DFT results

compound, space group, system, theory, result
Cd2HgSTe2, P3m1, "As(Te) defect (next to 1 Cd and 3 Hg), 1 out of 8", r²SCAN, substitution energy 0.92 eV
K5NaMnCl8, Immm, -, GGA-PBEsol, energy of formation -1.79 eV/atom